First-principles data

monoclinic SiO2 (space group #5), neutral Si vacancy (site 1 of 3), 24-atom cell; HSE06@PBE; calculated maximum bandgap in the neighbourhood of the Fermi energy 3.886 eV; calculated energy separation between the highest filled and lowest empty states 1.584 eV; cell spin magnetic moment 2 μB; maximum atom-resolved spin moment 0.448 μB; vs lab value: undoped SiO2 (hexagonal, P3121): band gap = 8.9 eV (direct)